First-principles data

rev-vdW-DF2 run on N-terminated ε-TaN(10-11) surface with one N atom 4.8 Å below it replaced by Ta, Ta shifts off the site during geometry optimization (remark: metastable, as a structure with a displaced host atom lies over 1 eV lower) finished: height of Ta above the clean surface's top atoms = -4.36 Å, displacement of Ta from the lattice site = 0.94 Å, distance from Ta to the nearest N = 2.27 Å, distance from Ta to the nearest Ta = 2.32 Å, Bader charge of Ta = 0.06 e, largest displacement of a host atom = 0.72 Å
optB88-vdW on rev-vdW-DF2 geometries run on bare Re(0001), ordered monolayer of the phosphonic acid C6H7O3P (R-PO(OH)2 → RPO3H* + ½ H2, R = phenyl), 4.36 molecules per nm², 2 per cell (remark: not checked against measurements) finished: reaction energy per molecule (from the uncoated surface and the gas, negative if favourable) = -2.82 eV
DFT (r2SCAN) run on Mo1 N1 (space group Pnma, #62), bromine trapped by the molybdenum vacancy, Br coordinated by 5 Mo and 6 N, host N displaced from the lattice sites (remark: not checked against measurements; the small cell strains the interstitial, raising its energy; the small cell strains the trapped impurity, raising its energy) finished: binding energy of interstitial Br to the vacancy (positive if they attract, without zero-point energy) = 2.46 eV, binding energy of interstitial Br to the vacancy (positive if they attract, with zero-point energy) = 2.46 eV
LAK on r2SCAN geometries run on amorphous In-Ga-Zn oxide (In:Ga:Zn = 2:3:1), O atom (bonded to 2 Ga and 1 Zn at 1.84 to 2.03 Å), defect-free, quenched sample 5 (remark: such values missed their lab check; a learned potential made the glass) finished: quadrupole coupling C_Q of ¹⁷O = 6.02 MHz
HSE06 ΔSCF on r2SCAN geometries run on a-InGaZnO (In:Ga:Zn = 3:2:1), O atom (neighbours Ga at 1.91 Å (which has 4 O), Zn at 2.02 Å (4 O), In at 2.16 Å (6 O), In at 2.37 Å (6 O)), pristine, quenched model 7 (remark: not checked against measurements; a learned potential made the glass) finished: core-level O 1s binding-energy shift (relative to its element's mean in the defect-free film) = 0.49 eV
harmonic transition-state theory on rev-vdW-DF2 run on formation of SiI2* and iPr-amd* from SiI2N(C(CH3)(NCH(CH3)2))(CH(CH3)2)* on the CoSi2(110) surface terminated by Co and Si atoms, iPr-amd: N,N'-diisopropylacetamidinate (remark: this method missed its lab check on barriers; an adsorbate has partly split; further bonds break past the saddle) finished: log10 of the backward rate constant in s⁻¹ (300 °C, per site at unit coverages) = 2.0
DFT (r2SCAN) run on Ni3 Si1 (space group Pm-3m, #221), Rh impurity, Δμ_i ≤ 0 and vacancy E_f ≥ 0 as the only bounds on the rich limits, no limits from other compounds (remark: not checked against measurements) finished: equilibrium activation energy of diffusion as an interstitial, from its most stable site (Ni-rich) = 4.91 eV, equilibrium activation energy of diffusion as an interstitial, from its most stable site (Si-rich) = 5.49 eV
DFT (r2SCAN) run on a-InGaZnO (In:Ga:Zn = 1:2:1), metal with a share of the trapped electrons at an O vacancy (charge 0) (remark: such values missed their lab check; a learned potential made the glass; some sites include a lasting rearrangement of the glass) finished: size of the quadrupole coupling C_Q of ⁷¹Ga (highest of 38 sites where that is Ga) = 33.6 MHz, scatter (1σ) of the size of the quadrupole coupling C_Q of ⁷¹Ga (over 38 sites where that is Ga) = 6.2 MHz, size of the quadrupole coupling C_Q of ⁷¹Ga (mean over the 35 sites where it's bonded to 3 O) = 19.0 MHz, size of the quadrupole coupling C_Q of ⁷¹Ga (mean over the 3 sites where it's bonded to 4 O) = 22.0 MHz